Simulation summary

* F-terminated m-HfO2(-111) (18.3 F nm⁻²), surface F atom (bonded to Hf; 0.5 Å below the adsorbate-free surface's top heavy atom) beside intact adsorbed AsH3, coverage = 0.76/nm2: r2SCAN ΔSCF on r2SCAN+rVV10 geometries (remark: its lab check passed, but had no case like this; the surface is metastable, as it has a lower form; a bond of the surface opens) EB(F 1s) (adsorbate-free surface E_vac = 0, calibrated to one experimental line) 691.17 eV
* lone Ag ad-atom directly on GaAs(110), with no layer in between: transition-state theory on HSE06//r2SCAN+rVV10 with r2SCAN+rVV10's prefactor (remark: the same calculation in r2SCAN+rVV10 missed its lab check on barriers) site-to-site jump frequency per path along the second-easiest direction at 25 °C 0.63 s⁻¹, site-to-site jump frequency per path along the second-easiest direction at 100 °C 190 s⁻¹, site-to-site jump frequency per path along the second-easiest direction at 250 °C 120000 s⁻¹, site-to-site jump frequency per path along the second-easiest direction at 400 °C 4.6e+06 s⁻¹
* AlInP2 (P-4m2), Cu_In center: DFT-HSE06 (remark: less sure for a partly filled d or f shell; this method missed its lab check) transition level ε(0/1-) measured from the VBM 0.39 eV, transition level ε(0/1-) measured down from the CBM 1.87 eV, transition level ε(1-/2-) measured from the VBM 1.03 eV, transition level ε(1-/2-) measured down from the CBM 1.23 eV
* diamond cubic Si, Ge_Si–In_Si pair, spin magnetic moments of 1 and 0 μB in charge states 0 and -1, respectively: DD-r2SCAN (remark: from an extrapolated curve; such values missed their lab check) Franck–Condon energy EFC in final charge state 0, from the ground-state geometry of initial charge state -1 0.04 eV, Huang–Rhys factor S for relaxation in charge state 0 from the geometry of charge state -1 1.8